Calculated properties

LAK ΔSCF on r²SCAN geometries predicts that a Zn atom (neighbours O at 1.83, 1.83 and 2.00 Å; nearest metal Zn at 2.98 Å; 2.14 Å from the defect) at an O vacancy (charge +2; the missing O was bonded to 1 In and 3 Zn; nearest metals Zn at 2.1 Å, Zn at 2.3 Å, In at 2.6 Å, Zn at 2.9 Å and Zn at 2.9 Å) in amorphous In-Zn-O with In:Zn = 1:2 (remark: not checked against measurements; a learned potential made the glass; without the cell's charged background, about 0.2 eV higher per unit of positive charge) has a core-level Zn 2p binding-energy shift (relative to its element's mean in the defect-free film) of 0.81 eV.
r²SCAN+rVV10 gives a substrate-free HfO₂ film 8 cation layers thick, cut parallel to the (101) plane of the non-polar Pbcn crystal (orientation given for a 4.9 × 5.7 × 5.2 Å bulk cell, each surface carrying 2 adsorbed H₂O per 41 Å²) (remark: not checked against measurements) a change from the bulk in the spacing between cation layers 1 and 2 (counted from the surface, mean of both faces) of -6.7 %, a change from the bulk in the spacing between cation layers 2 and 3 (counted from the surface, mean of both faces) of 4.3 %, a change from the bulk in the spacing between cation layers 3 and 4 (counted from the surface, mean of both faces) of -1.7 % and a change from the bulk in the spacing between cation layers 4 and 5 (counted from the surface, mean of both faces) of 0.5 %.
RPBE//rev-vdW-DF2 gives the reaction AlH2(MeCp)* → AlH2* + (MeCp)* on Al-terminated D023-ZrAl3(110) (remark: this method puts whole depositions too far uphill) a reaction energy (each species adsorbed separately) of 0.33 eV.
r2SCAN predicts that a Zn atom (bonded to 4 O; 3.39 Å from the defect) at interstitial H (charge -1; as a hydroxyl; nearest metals Zn at 2.5 Å, Zn at 2.5 Å, Zn at 2.6 Å, Zn at 2.6 Å and Zn at 2.9 Å) in amorphous Ga-Zn-O with Ga:Zn = 1:5 (remark: not checked against measurements; a learned potential made the glass; it may ionize in a larger cell; metals trap two of the electrons, and in HSE06 such forms are almost never as stable as charge +1; includes a lasting rearrangement of the glass; without the cell's charged background, about 0.2 eV higher per unit of positive charge; with the core hole its sign may differ) has an initial-state Zn 1s binding-energy shift (relative to its element's mean in the defect-free film) of -0.21 eV and an initial-state Zn 1s binding-energy shift (relative to the same atom without the defect) of 0.00 eV.
B2GP-PLYP-D3(BJ)//ωB97X-D3(BJ) predicts that the gas-phase dissociative ionization e⁻ + AlMe2(hmds) → AlMe(hmds) + CH3⁺ + 2 e⁻ (hmds: bis(trimethylsilyl)amido) (remark: not checked against measurements) has a thermochemical threshold energy at 0 K of 13.31 eV.
harmonic transition-state theory on r²SCAN+rVV10//rev-vdW-DF2 predicts that the reaction SiH₃CH₃* → CH₃* + SiH₃* on Si-terminated tetragonal WSi₂(112) precovered with 6.4 Br per nm² (supercell area of 1.24 nm²) (remark: the same calculation in rev-vdW-DF2 missed its lab check on clean surfaces' barriers; the layer has a lower arrangement that the search missed; the surface itself rearranges; the layer rearranges into a higher form than its reference, and a lower one may exist; only an estimate, as no saddle converged) has a log10 of the reaction probability per collision from the gas (300 °C, if the layer doesn't block it) of -26.0.
transition-state theory on HSE06-D3(BJ)//r²SCAN+rVV10 gives the reaction N-SiH(NH2)2* + NH3 → N-Si(NH2)3* + H2 (co-reactant's ligand exchange; following N-H* + SiH2Cl2 → N-SiH2Cl* + HCl and then N-SiH2Cl* + NH3 → N-SiH2(NH2)* + HCl and then N-SiH2(NH2)* + NH3 → N-SiH(NH2)2* + H2; the grafted Si is bonded to one NH of the surface) on β-Si₃N₄(0001) terminated with 6.0 NH₂ and 6.0 NH groups per nm² (cell area 1.50 nm²) (remark: r2SCAN+rVV10 missed its lab check on barriers; a higher saddle may lie on the way) a log10 of the rate of crossing the barrier in s⁻¹ (from the gas at 1 Torr, per free site, 100 °C) of -15.4, a log10 of the rate of crossing the barrier in s⁻¹ (from the gas at 1 Torr, per free site, 200 °C) of -11.8, a log10 of the rate of crossing the barrier in s⁻¹ (from the gas at 1 Torr, per free site, 300 °C) of -9.4, a log10 of the rate of crossing the barrier in s⁻¹ (from the gas at 1 Torr, per free site, 400 °C) of -7.7, a log10 of the rate constant of crossing the barrier in s⁻¹ (from the adsorbed state, 100 °C) of -10.2 and a log10 of the rate constant of crossing the barrier in s⁻¹ (from the adsorbed state, 200 °C) of -5.8.
harmonic transition-state theory on r²SCAN+rVV10//rev-vdW-DF2 gives the reaction Mo(C6H6)2* → Mo(C6H6)* + C6H6* on Mo(321) precovered with 10.8 NH per nm² (1.67 nm² cell) (remark: the same calculation in rev-vdW-DF2 missed its lab check on clean surfaces' barriers; a lower path may have been missed; may be too fast, as any rise to the separated fragments isn't counted) a log10 of the reaction probability per collision from the gas (300 °C, if the layer doesn't block it) of -8.1.
r²SCAN+rVV10 on rev-vdW-DF2 geometries predicts that an ordered monolayer of the phosphonic acid C11H25O4P (R-PO(OH)2 → RPO3H* + ½ H2, R = 11-hydroxyundecyl) on bare Au(111) surface (remark: this kind of calculation missed its lab check; without the herringbone reconstruction) has a packing density with the lowest energy per molecule (out of 3.43, 3.92 and 4.58) of 4.58 molecules/nm².
r2SCAN gives Si on Zn's site near the interface of amorphous Al2O3 on ZnO(11-20) (2.4 Å into the ZnO from interface 1) (remark: one site in one model; shallow levels aren't counted) a stable charge across the gap of ZnO of 2 e.
r²SCAN with HSE06 band edges gives the point defect Cr_Ga in cubic ordered Ga₀.₂₅Al₀.₇₅P (space group #215) (alloy with ordered site occupancies) (remark: a charge may not be stable; this method missed its lab check) a lowest stable charge of -2 e.
B3LYP-D4/C-PCM gives the 3rd TS for Si-Ge cleavage with OH⁻(aq) as the etching species and the Si(OH)₃-Ge(GeH₃)₃ cluster standing in for SiGe (3 further explicit waters, etchant at 1 mol/L, associative path; at this point: H transfer) a Si-Ge distance (bond to the leaving group) of 3.968 Å and a magnitude of the imaginary frequency of 1340 cm-1.
LAK on r²SCAN geometries predicts that an O atom (bonded to 4 In at 2.07 to 2.29 Å) in amorphous In-Ga-O with In:Ga = 3:1 (pristine, quenched model 8) (remark: such values missed their lab check; a learned potential made the glass) has a quadrupole coupling C_Q of ¹⁷O of 1.97 MHz.
binary-encounter-Bethe (BEB) theory on G0W0 levels//ωB97X-D3(BJ) gives gaseous ZrCl (name: zirconium monochloride) (remark: not checked against measurements; a ground state's spin is unsure) a peak total electron-impact ionization cross section of 10.7 Å² and an electron energy at the peak of the ionization cross section of 55 eV.
transition-state theory with Eckart tunneling on PBE0-D3(BJ)//ωB97X-D3(BJ) gives the gas-phase abstraction Cu(iPr-amd) + Cl → Cu(CH3CH(CH3)NC(CH2)NCH(CH3)CH3) + HCl (iPr-amd: N,N'-diisopropylacetamidinate) (remark: not checked against measurements; a lower saddle may exist; the pair may be trapped as a complex) a log10 of the rate constant in cm³ molecule⁻¹ s⁻¹ (100 °C, high-pressure limit) of -9.4, a log10 of the rate constant in cm³ molecule⁻¹ s⁻¹ (200 °C, high-pressure limit) of -9.4, a log10 of the rate constant in cm³ molecule⁻¹ s⁻¹ (300 °C, high-pressure limit) of -9.4 and a log10 of the rate constant in cm³ molecule⁻¹ s⁻¹ (400 °C, high-pressure limit) of -9.4.
DD-PBE0 on HSE06 geometries predicts that the (Hᵢ–V_O) defect complex in tetragonal zirconium(IV) silicate (space group #141) (q = 0, S = 1/2, approximate Cs symmetry) (remark: this charge is never the stable one) has a net spin on all the H atoms of 0.14 electrons, a net spin on all the O atoms of 0.18 electrons, a net spin on all the Si atoms of 0.05 electrons and a net spin on all the Zr atoms of 0.63 electrons.
HSE06 on r²SCAN geometries gives an H atom (of a hydroxyl; nearest O at 0.974 and 2.01 Å; its O has Ga at 1.91 Å (which has 5 O), In at 2.37 Å (6 O)) at interstitial H (charge +1; as a hydroxyl; nearest metals Ga at 2.3 Å, Ga at 2.6 Å, In at 2.6 Å, In at 3.0 Å and Ga at 3.0 Å) in amorphous InGaZnO_x (In/Ga/Zn molar ratio 2/3/1) (remark: such values missed their lab check, which had only other elements; a learned potential made the glass) a quadrupole coupling C_Q of ²H of 0.269 MHz and a field-gradient asymmetry η of 0.09.
LAK on r²SCAN geometries predicts that a Zn atom (bonded to 4 O; 3.66 Å from the defect) at an O vacancy holding one H (charge -1; as H on metal; the missing O was bonded to 2 In and 2 Zn; nearest metals In at 2.2 Å, In at 2.3 Å, Zn at 2.4 Å, Ga at 2.9 Å and Zn at 3.0 Å) in amorphous InGaZnO_x (In/Ga/Zn molar ratio 2/1/3) (remark: such values missed their lab check; a learned potential made the glass; it may ionize in a larger cell; metals trap two of the electrons, and in HSE06 such forms are almost never as stable as charge +1) has a quadrupole coupling C_Q of ⁶⁷Zn of -26.3 MHz.
LAK on r²SCAN geometries gives MgZnO₂, Pmc2₁ phase, with 12.5% of Mg replaced by W (2.6 × 10^21 cm^-3) (atomically ordered alloy, neutral dopants on a regular lattice, r2SCAN cell of the dopant-free crystal, SOC off) (remark: not checked against measurements; the host is distorted throughout the cell) a computed gap between the doped cell's filled and empty bands (at the sampled k-points) of 1.360 eV.
r²SCAN ΔSCF on r²SCAN+rVV10 geometries predicts that a surface F atom (bonded to Si, and to Hf of the adsorbate; 0.1 Å above the adsorbate-free surface's top heavy atom) beside intact adsorbed Hf(MeCp)2Me(OMe) on non-crystalline SiO₂ carrying 4.1 fluorine atoms per nm² of surface (at a coverage of 0.69/nm²) (remark: its lab check passed, but had no case like this; one small patch, and a learned potential made the glass; the surface is metastable, as it has a lower form; partly dissociated, with a bond stretched by over 18%) has a core-level F 1s binding energy (from the vacuum level of the adsorbate-free surface, calibrated to one measured line) of 691.54 eV.
r²SCAN+rVV10//rev-vdW-DF2 gives Al(CH₃)₃I* on Al/Cu-terminated η2-CuAl(001), Miller indices in the b < c < a setting (remark: the same calculation in rev-vdW-DF2 missed its lab check) a formation energy (against Al(s), CH4(g), HI(g) and H2(g)) of -0.78 eV.
transition-state theory on HSE06-D3(BJ)//r²SCAN+rVV10 gives the reaction PH3(g) → PH2* + H* (dissociative adsorption) at neighbouring atoms of two dimers in one row (bare Ge and bare Ge) on clean Si(001)-2x1 (2.36 nm² supercell) (remark: r2SCAN+rVV10 missed its lab check on barriers; a state with two lone dangling bonds may have a lower, spin-polarized form; the adsorbed state is at another site) a log10 of the rate constant of crossing the barrier in s⁻¹ (from the adsorbed state, 400 °C) of 5.9, a log10 of the rate constant of crossing the barrier in s⁻¹ (from the adsorbed state, 600 °C) of 7.4, a log10 of the rate constant of crossing the barrier in s⁻¹ (from the adsorbed state, 800 °C) of 8.3 and a log10 of the rate constant of crossing the barrier in s⁻¹ (from the adsorbed state, 1000 °C) of 9.0.
rev-vdW-DF2 predicts that surface-bound atomic chlorine on ruthenium (101̄1) (1.5 chlorine atoms per square nanometre, energetically most favourable site) has a height of Cl above the clean surface's top atoms of 1.79 Å, a distance from Cl to the nearest Ru of 2.43 Å and a Bader charge of Cl of -0.42 e.
RPBE//r²SCAN+rVV10 predicts that the reaction Y* + 3 F* + SiH4(g) → Y vacancy + YHF2(g) + SiH3F(g) at a top Y atom (originally bonded to 3 O and 3 F) on fluorinated (111) facet of bixbyite Y₂O₃ carrying 3.1 F per square nanometre (1.94 nm² supercell) (remark: r2SCAN+rVV10 missed its lab check on which materials etch) has an overall reaction energy per atom removed of 7.40 eV.